Simulation summary

## slab model of the orthorhombic Pca21 HfO2 (001) surface (free-standing, 6 cation layers), polar axis c, with 2 HCl taken up on each face per 26 Å² cell, faces named by its polarization as cut
r2SCAN+rVV10 results
remark: not checked against measurements; the film left that phase as it relaxed, and what it became depends on the search
⟨d_bond⟩ in cation layer 1 from the P+ face: 2.203 Å
⟨d_bond⟩ in cation layer 2 from the P+ face: 2.112 Å
⟨d_bond⟩ in cation layer 3 from the P+ face: 2.111 Å
⟨d_bond⟩ in cation layer 4 from the P+ face: 2.111 Å
⟨d_bond⟩ in cation layer 5 from the P+ face: 2.112 Å
⟨d_bond⟩ in cation layer 6 from the P+ face: 2.203 Å

## Ga-substituted polar orthorhombic Hf0.5Zr0.5O2 with Ga on 6.25% of cation sites and 1.56% of the O sites vacant to compensate it, stress-free, one quasi-random Hf15Zr15Ga2O63 cell, uniform polarization reversal with oxygen crossing the cation planes, through Pbcm
r2SCAN+rVV10 results
mean anion displacement between the two polarization states, relative to the cations: 0.747 Å
effective charge of an anion over its travel: -2.02 e

## F interstitial at the asymmetric Σ75 (3 -4 0)/(2 -11 10) grain boundary in fcc Cu (misorientation 52.2°), site ranked 57 of 62 from the most stable by a learned potential, 1.04 solute atoms per nm²
RPBE results
remark: not checked against measurements; it moved off that site as it relaxed
energy of segregation from the most favorable bulk Cu site (negative for exothermic segregation): -0.88 eV

## cleavage of adsorbed HCN into adsorbed CH and one N adatom on the (N,Ti)-terminated (100) face of TiN
r2SCAN+rVV10//rev-vdW-DF2 results
remark: not checked against measurements
ΔE_rxn (species adsorbed separately): 1.76 eV

## gas-phase dissociative ionization e⁻ + SnH2(tBu) → SnH2⁺ (as loosely held pieces) + tBu + 2 e⁻
ωB97M-V//ωB97X-D3(BJ) results
remark: not checked against measurements
0 K thermochemical limit for the reaction: 9.04 eV

## orthorhombic GeSe, Sb_Ge center, with the pure elements as reservoirs
rev-vdW-DF2 with HSE06 band edges results
remark: not checked against measurements
midgap formation energy: 0.50 eV
q minimizing the formation energy E_f(q) at EF = Eg/2 above the VBM: 1 e

## InGaZnO4 (amorphous, quench rate = 3 K/ps), Zn atom (bonded to 5 O and 1 H; to 5 O without the defect; 1.82 Å from the defect) at interstitial H (charge -1; as H on metal; nearest metals Zn at 1.6 Å, Zn at 1.8 Å, Ga at 3.0 Å, Zn at 3.4 Å and Zn at 3.4 Å)
LAK on r2SCAN geometries results
remark: such values missed their lab check; a learned potential made the glass; usually not the lowest form at this charge; includes a lasting rearrangement of the glass
⁶⁷Zn quadrupolar coupling constant C_Q: 11.7 MHz

## gas-phase reaction CHCCHCHCCH → CHCCHCHCC + H
a collision-limit estimate on r2SCAN-D4//PBE0-D3(BJ) with Lindemann falloff results
remark: not checked against measurements
log10 of the upper limit to the rate constant in s⁻¹ at 300 °C in 100 Pa of N2: -29.1

## gas-phase reaction Si2H6 + H2O → SiH3(OH) + SiH4
transition-state theory on ωB97M-V//PBE0-D3(BJ) results
remark: not checked against measurements; the barrier from the reactants' complex may be much higher
base-10 logarithm of the per-molecule reaction rate in s⁻¹ at 200 °C and p(co-reactant) = 100 Pa: -14.2
base-10 logarithm of the per-molecule reaction rate in s⁻¹ at 300 °C and p(co-reactant) = 100 Pa: -11.1
base-10 logarithm of the per-molecule reaction rate in s⁻¹ at 400 °C and p(co-reactant) = 100 Pa: -8.9

## LuRuGe [Pnma], r2SCAN structure, axes b < a < c
r²SCAN results
ballistic-limit conductance per cross-sectional area, current crossing the (001) plane: 0.494 ×10¹⁵ S/m²
ballistic-limit conductance per cross-sectional area, current crossing the (100) plane: 0.341 ×10¹⁵ S/m²
ballistic-limit conductance per cross-sectional area, current crossing the (010) plane: 0.635 ×10¹⁵ S/m²
ballistic-limit conductance per cross-sectional area, current crossing the (110) plane: 0.571 ×10¹⁵ S/m²
ballistic-limit conductance per cross-sectional area, current crossing the (101) plane: 0.434 ×10¹⁵ S/m²
ballistic-limit conductance per cross-sectional area, current crossing the (011) plane: 0.616 ×10¹⁵ S/m²

## gaseous TiCl3(NHMe), name: trichloro(methylamido)titanium
ωB97M-V//ωB97X-D3(BJ) results
remark: not checked against measurements; the ion is at best metastable
IE_ad: 9.18 eV

## complex of InHCl2 with Al(CH3)2Cl formed when InCl3 and AlH(CH3)2 exchange ligands in the gas phase, singlet
ωB97X-D3(BJ) results
ΔS with respect to the free reactants at 298 K and 1 bar: -172.9 J/(mol K)
r_Cl–Al (extra reactant–reactant bond): 2.32 Å
Mayer bond order of the extra chlorine–aluminum bond connecting the two reactant fragments: 0.63
total Hirshfeld charge of the reactant 1 fragment: 0.02 e

## the gas-phase reaction La(mmp)3 → La(mmp)2 + mmp, mmp: 1-methoxy-2-methyl-2-propoxo
a collision-limit estimate on PBE0-D3(BJ) results
remark: not checked against measurements; the functionals disagree widely
upper limit of log10 k∞ (k∞ in s⁻¹) at 200 °C: -34.0
upper limit of log10 k∞ (k∞ in s⁻¹) at 300 °C: -24.4
upper limit of log10 k∞ (k∞ in s⁻¹) at 400 °C: -17.6

## C49 HfSi2
RPBE + Boltzmann transport results
remark: the same calculation in r2SCAN missed its lab check
electron mean free path λ along a at 295 K, from the ρλ product and the phonon-limited resistivity: 12.4 nm
b-axis electron mean free path at 295 K, ρλ/ρph: 9.73 nm
phonon-limited electron mean free path at 295 K along the c axis, calculated as ρλ divided by the phonon-limited resistivity: 12.2 nm
electron mean free path along [100], weighted by contribution to the current, at 295 K: 13.8 nm
λe along b (current-weighted, T = 295 K): 10.5 nm
current-weighted electron mean free path along the c axis at 295 K: 13.5 nm

## beta-Si3N4 [P63/m], C on N's site next to P on Si's site, charge 0, C1 symmetry, atom: the defect's C, with 1 P and 2 Si as neighbours
r²SCAN results
Einstein frequency along the stiffest axis (all other atoms fixed): 1061 1/cm
Einstein-oscillator wavenumber ν̃_E for one atom vibrating along its second-stiffest axis in an otherwise rigid lattice: 952 1/cm
ν̃_E (softest axis, all other atoms fixed): 423 1/cm

## gas-phase reaction TiMe4 + H2O → TiMe3(OH) + CH4
ωB97M-V//PBE0-D3(BJ) in PySCF results
remark: not checked against measurements; the barrier from the reactants' complex may be much higher
ΔH^‡ at 298 K for one step, referenced to isolated reactants: 12.2 kJ/mol

## bare RuAl(110), surface Ru atom (bonded to 6 Al and 4 Ru, and to S of the adsorbate; 0.1 Å above the adsorbate-free surface's top heavy atom; one of 2 alike) beside intact adsorbed BuSH, coverage 1.00 per nm²
r2SCAN on r2SCAN+rVV10 geometries results
remark: at best metastable, as a reacted form is lower
Ru Bader charge (ground state): -1.54 e
Bader charge of Ru with the core hole (hole charge included): -1.41 e

## gas-phase dissociative electron attachment e⁻ + Ti(OtBu) → Ti + OtBu⁻
ωB97M-V//ωB97X-D3(BJ) results
remark: not checked against measurements; a ground state's spin is unsure
0 K thermochemical limit for the reaction: 2.21 eV

## an adlayer of C2H5 on Rh(111), 1.01 nm² cell
RPBE//rev-vdW-DF2 results
remark: a forced packing, past saturation
E_form per adsorbate (mean, 9.9 nm⁻², reference states CH4(g), H2(g)): 3.27 eV

## rutile TiO2 with 1 Mg for Ti and 1 O vacancy in 8 formula units, lowest arrangement found, (110) film clamped to the lattice of IrO2, space group Cm
DD-PBE0 on r2SCAN+rVV10 geometries results
remark: not checked against measurements; for one orientation of the dopants
calculated energy gap: 3.68 eV

## hexagonal GaN, Li_Ga center, charge 0, spin 1, about Cs symmetry, nucleus: Ga with 4 N at 1.89 to 1.97 Å, 3.86 Å from the atom with the most spin, mean of 2 alike
PBEsol on HSE06 geometries results
remark: the isotropic part lacks core polarization
isotropic hyperfine parameter a(⁶⁹Ga): -11.1 MHz
dipolar hyperfine coupling T(⁶⁹Ga) (A∥ = A_iso + 2T): 0.28 MHz

## a Si dangling bond (backed by three N) near the interface of Si3N4 on the polar faces of GaN, 1.0 Å into the amorphous Si3N4 from interface 2, the N face, (000-1), of GaN against Si3N4
HSE results
remark: one site in one model; this method missed its lab check; includes rebonding
Franck–Condon (vertical) charge transition level, 0 → +1, above the GaN valence band edge: 1.07 eV
relaxation energy after the vertical transition from charge 0 to +1: 1.99 eV
ΔQ = (Σ mi ΔR_i²)^½ between charge states +1 and 0: 8.2 amu^½ Å

## Ga2O3 in the amorphous state, Ga atom (with a share of the trapped electrons; neighbours O at 1.87 and 1.94 Å; nearest metal Ga at 2.49 Å; 3.2 Å from the defect) at interstitial H (charge -1; as a hydroxyl; nearest metals Ga at 2.4 Å, Ga at 2.4 Å, Ga at 2.8 Å, Ga at 3.2 Å and Ga at 3.4 Å)
r2SCAN ΔSCF results
remark: not checked against measurements; a learned potential made the glass; metals trap two of the electrons, and in HSE06 such forms are almost never as stable as charge +1; includes a lasting rearrangement of the glass; without the cell's charged background, about 0.2 eV higher per unit of positive charge
Ga 2p BE shift vs. mean Ga BE of the defect-free film: 0.09 eV

## α-AlF3, Mg_Al center
DD-RSH-CAM results
remark: a lower state may be missing; the carriers may be the host's own; a charge may not be stable; a further charge may be stable; this method missed its lab check
highest thermodynamically stable charge state: 1 e

## zirconium–cesium neutral-atom pair in isolation, lowest electronic state found, spin-unrestricted
scalar-relativistic r2SCAN results
⟨S**2⟩ at r = 2.4 Å: 3.79
⟨S**2⟩ at r = 2.6 Å: 8.75
⟨S**2⟩ at r = 2.8 Å: 8.75
⟨S**2⟩ at r = 3 Å: 3.84

## nitrogen substituting for oxygen in amorphous indium gallium oxide with In:Ga = 3:1, at an O site originally bonded to Ga at 1.89 Å, Ga at 1.98 Å, In at 2.15 Å, In at 2.45 Å
r²SCAN results
remark: a learned potential made the glass; not checked against measurements, and a related check on crystals missed; one site in one model
(1−/1+) thermodynamic transition level above the valence band edge: 1.04 eV

## amorphous indium-zinc oxide (1:5 In:Zn), 10 O atoms (those within 4 Å of the defect) at interstitial H (charge -1; as H on metal; nearest metals Zn at 1.7 Å, Zn at 1.9 Å, Zn at 2.3 Å, Zn at 2.6 Å and Zn at 3.1 Å)
r²SCAN results
remark: not checked against measurements; a learned potential made the glass; usually not the lowest form at this charge; without the cell's charged background, about 0.2 eV higher per unit of positive charge
average O 1s XPS binding-energy shift (initial-state approximation, referenced to the same atoms without the defect): -0.05 eV

## chromium-doped wurtzite AlN (16.7% of cation sites), stress-free, one quasi-random Al40Cr8N48 cell
HSE results
remark: this method missed its lab check
calculated energy gap (counting any defect levels): 1.74 eV

## BN [F-43m], Mg on B's site, charge +1, 2 unpaired electrons, no free-carrier scattering
HSE06 (partly with r2SCAN force constants) + T-matrix and Boltzmann transport results
remark: the same calculation in r2SCAN missed its lab check on dopants that give free carriers; the defect's scattering is probably a little low; leaves out scattering by the defect's spin or reorientation; rough, as its spin state depends on the k-points
defect density threshold for 10% suppression of κph at T = 300 K: 3.2e+18 per cm³
defect density threshold for 50% suppression of κph at T = 300 K: 6.1e+19 per cm³

## Ru [P63/mmc], cleavage through a sheet of interstitial H in the (0001) plane, 3.95 H per nm² or 1 per 4 primitive cells of the plane, neutral cell, cut between atomic planes 2.13 Å apart
RPBE on rescaled r2SCAN geometries results
relaxed ΔW_sep per H atom (bulk-to-surface E_seg, negative if embrittling): -0.92 eV
relative change in relaxed cleavage energy compared with the pristine crystal: -11.7 %

## α-quartz SiO2, Pb_Si center, charge +1, spin 1/2, about C1 symmetry, nucleus: O with 2 Si at 1.59 to 1.64 Å, 2.54 Å from the atom with the most spin
HSE results
remark: HSE06, which gave the structure, may spread the hole too far
p-projected spin magnetization within the atom's PAW sphere: 0.059 electrons

## zinc-blende InP [F-43m], interstitial Li, charge +1, no free-carrier scattering, 1e20 defects/cm³
HSE06 (partly with r2SCAN force constants) + T-matrix and Boltzmann transport results
remark: the same calculation in r2SCAN missed its lab check on dopants that give free carriers; the defect's scattering is probably a little low
lattice contribution to thermal conductivity at 300 K including boundary scattering with Lb = 20 nm: 4.26 W/mK
lattice contribution to thermal conductivity at 300 K including boundary scattering with Lb = 100 nm: 10.8 W/mK
lattice contribution to thermal conductivity at 300 K including boundary scattering with Lb = 1000 nm: 26.7 W/mK